Computed values

We ran LAK on r2SCAN geometries on an O atom (neighbours In at 2.05 Å (which has 3 O), In at 2.05 Å (5 O), In at 2.08 Å (4 O); 4.12 Å from the defect) at an O vacancy holding one H (charge 0; as H on metal; the missing O was bonded to 2 In and 1 Zn; nearest metals In at 2.1 Å, Zn at 2.5 Å, In at 2.5 Å, Zn at 2.6 Å and Zn at 3.7 Å) in low-density amorphous structure of InGaZnO4 at 4.75 grams per cubic centimetre (remark: a learned potential made the glass; this form is never the stable one in HSE06) and found that its net s spin on the atom (in its PAW sphere) is 0.006 electrons and its net p spin on the atom (in its PAW sphere) is 0.066 electrons.